DFT results

SnSeS (space group P3m1, #156), Cl-on-S substitution (Cl_S)
functional: the study of a defect (r2SCAN+rVV10, against HSE06's band edges, with one trapped carrier's self-interaction removed)
E_form (mid-gap Fermi level, growth conditions favoring the defect): 0.09 eV

Zn2In3Sn2N7 (space group P3), O on N's site
functional: the study of a defect (r2SCAN+rVV10, against HSE06's band edges)
E_form (mid-gap Fermi level, growth conditions favoring the defect): -1.64 eV

MoSc2O6 (space group P42/mnm, #136), Cr-on-Sc substitution (Cr_Sc)
functional: the study of a defect (r2SCAN, against HSE06's band edges)
E_form (mid-gap Fermi level, growth conditions favoring the defect): 0.20 eV

Y2O2Se (space group P-3m1), N on O's site
functional: the study of a defect (r2SCAN+rVV10, against HSE06's band edges, with one trapped carrier's self-interaction removed)
E_form (mid-gap Fermi level, growth conditions favoring the defect): 0.23 eV

HgLi2GeO4 (space group Pmn21, #31), H in an interstitial position (H_i)
functional: the study of a defect (r2SCAN, against HSE06's band edges)
E_form (mid-gap Fermi level, growth conditions favoring the defect): 0.12 eV

AlNdO3 (space group Imma, #74), Li in an interstitial position (Li_i)
functional: the study of a defect (r2SCAN, against HSE06's band edges, with one trapped carrier's self-interaction removed)
E_form (mid-gap Fermi level, growth conditions favoring the defect): 1.74 eV
formation energy of interstitial Li at mid-gap, referenced to elemental Li: 1.49 eV

bytízite (Cu3SbSe3), H in an interstitial position (H_i)
functional: the study of a defect (r2SCAN, against HSE06's band edges)
E_form (mid-gap Fermi level, growth conditions favoring the defect): 1.53 eV

ZnCdSi2P4 (space group I-4, #82), As-on-Si substitution (As_Si)
functional: the study of a defect (r2SCAN, against HSE06's band edges)
E_form (mid-gap Fermi level, growth conditions favoring the defect): 1.16 eV

Ba3Si4S (space group I4/mcm, #140), H in an interstitial position (H_i)
functional: the study of a defect (r2SCAN, against HSE06's band edges, with one trapped carrier's self-interaction removed)
E_form (mid-gap Fermi level, growth conditions favoring the defect): 1.02 eV

delafossite AlCuO2 (space group R-3m, #166), Be-on-Al substitution (Be_Al)
functional: the study of a defect (r2SCAN, against HSE06's band edges)
E_form (mid-gap Fermi level, growth conditions favoring the defect): 0.69 eV

WZn2CaN4 (space group Pbca, #61), C-on-N substitution (C_N)
functional: the study of a defect (r2SCAN, against HSE06's band edges)
E_form (mid-gap Fermi level, growth conditions favoring the defect): 2.66 eV

Ga8Ba4Ge15 (space group I-42m, #121), P-on-Ge substitution (P_Ge)
functional: the study of a defect (r2SCAN, against HSE06's band edges)
E_form (mid-gap Fermi level, growth conditions favoring the defect): 0.08 eV